magnesium metastannate (MgSnO3) (space group R32); PBE (remark: doubtful); harmonic mean of the directional hole effective masses: 2.160 m_0
CdZn2S2Se (space group Imm2); PBEsol; V/N: 22.0 Å^3/atom
TaAgS3 (space group Cmcm), P substituting for S (4-fold site), 5.56% P; LDA (remark: doubtful); density of electronic states g(E) within roughly 0.4 eV on either side of the Fermi level: 0.152 states/eV per atom
Ruddlesden-Popper barium orthoplumbate(001) (space group I4/mmm), 13.3 Å film; PBEsol; IP: 4.05 eV
Mg3Cd2BeZn2S8 (space group Cmm2); r2SCAN; avg. distance from Be to its 4 NNs: 2.153 Å
GaInAs2(11-20) (space group R3m), 6.3 Å film; PBE; calculated E_gap: 0.48 eV; vs experiment: bulk Ga0.5In0.5As (alloy, F-43m): band gap 0.75 eV
CdAuSb (space group F-43m); PBEsol (remark: doubtful); density of electronic states g(E) within roughly 0.4 eV on either side of the Fermi level: 0.357 states/eV per atom
PtSn4 (space group Ccce), (001) surface, 9.6 Å film; PBEsol; surface energy σ: 0.79 J/m2